{"formula": "hafnium phosphide (Hf₃P)", "sg": "P4₂/n, No. 86", "xc": "DFT-r2SCAN", "heat of formation [eV atom⁻¹]": -0.86}